Simulation summary

| Compound | Symmetry | Case | Theory | Remark | Result |
|---|---|---|---|---|---|
| Pb3MgSeTe3 | Amm2 | - | PET-OMAD-S (machine-learned potential) | - | cell volume per atom 30.7 Å^3/atom |
| Al$_3$Fe$_2$Ca | #123 | under +2.25% shear between [110] and [001] | GGA-PBEsol | doubtful: it relaxed to a cell whose proportions differ from the given one's by over 8% | lowest optical-branch frequency at the BZ center (negative for an imaginary mode) 139.3 cm⁻¹ |